crystal; symmetry; system; measured; theory; remark; result
W5Al; Cmmm; -; -; TPSS; -; DOS near EF (about ±0.2 eV) 0.805 states/eV per atom
KSbTe₂; R-3m; -; -; DFT (PBEsol); -; "C33 45.16 GPa; C44 19.20 GPa; isotropic Poisson ratio (VRH) 0.262; speed of sound (longitudinal, polycrystalline) 3.198 km s⁻¹; vt (polycrystal) 1.816 km s⁻¹; Debye temperature from elastic constants 184.5 K"
Fe2Rh4SnPb; Cmmm; -; -; GAM; -; magnetic moment per atom 1.01 μB per atom
Pd2CuSn4; R-3m; -; -; N12; -; formation enthalpy -0.35 eV per atom
LaCaSi₄; P-3m1; at the lattice parameters of SrCaSi₄; -; DFT (PBEsol); -; ρ0 × λ (∥ c) 33.48 10⁻¹⁶ Ω m²
CsLiGeF6; P312; -1.5% biaxial strain in the (0001) plane; -; SevenNet-l3i5 (machine-learned potential); -; "E(ε) − E(0) 1.362 meV/atom; mean biaxial stress (tension positive) -0.853 GPa"
Ag2Sc2S3Se; C2; -2% biaxial strain in the (001) plane; -; DFT (r2SCAN); -; "E(ε) − E(0) 2.727 meV/atom; mean biaxial stress (tension positive) -0.856 GPa"
ZnSnCl₆; R-3; -; -; DFT-LDA; -; me* 0.40 m_e
hexagonal perovskite barium nickel trioxide; -; -; -; DFT (PBEsol); -; computed energy gap 1.04 eV
ilmenite-type zinc tin trioxide; -; -; -; PET-OMAD-S (machine-learned potential); -; mean atomic volume 11.4 Å³/atom
W8Al3Ga; Immm; -; -; DFT (r2SCAN); -; mean atomic volume 15.5 Å³/atom
Sc₂RhSn; P4/mmm; -; -; hybrid DFT (HSE06); doubtful: it includes the strain energy of another functional's geometry; formation enthalpy -0.89 eV per atom
ScInGa2N4; Cm; on the lattice of ScInAl2N4; -; hybrid DFT (HSE06); -; computed energy gap 2.74 eV
AlAsS₄; I-4; -; -; DFT (PBEsol); -; formation enthalpy -0.41 eV per atom
TiVGe₄; F222; -; -; DFT (PBEsol); -; computed energy gap 0.00 eV
HfGaAl2; P4/mmm; -; -; hybrid DFT (HSE06); -; computed energy gap 0.00 eV
NbRhNi₂; P4/mmm; -; -; SevenNet-l3i5 (machine-learned potential); -; formation enthalpy -0.33 eV per atom
InGaS2Te; Cc; -; -; DFT (PBEsol); -; formation enthalpy -0.47 eV per atom
WRe2S5Te; P3m1; -; -; r2SCAN+rVV10; -; mean atomic volume 19.0 Å³/atom
Ba2SbAs3Bi2; P1; -; -; PET-OMat-S (machine-learned potential); -; bulk elastic modulus 25 GPa
Na₂ScO₆I; R-3; -; -; DFT (PBEsol); -; "hole effective mass (harmonic mean over directions) 3.281 m_e; GH 65.13 GPa; Hill-averaged Young's modulus 166.7 GPa; C11 236.5 GPa; C12 77.74 GPa"
Nb₂TiMo; F-43m; at the lattice parameters of Nb₂WMo; -; DFT (r2SCAN); -; "DOS near EF (about ±0.2 eV) 1.438 states/eV per atom; Fermi-surface average of vF 4.605 10⁵ m/s"
Ba; Im-3m; +1.5% biaxial strain in the (001) plane; unstrained Ba (Im-3m): resistivity 36 μΩ cm (293 K); DFT (PBEsol); -; intrinsic resistivity at 300 K 31.2 μΩ-cm
ScIrCo₄; F-43m; -; -; hybrid DFT (HSE06); doubtful: the run may have ended in a false, metastable or unconverged electronic or spin state; frequency of the lowest Γ-point optical mode (negative values denote imaginary frequencies) -330.0 cm⁻¹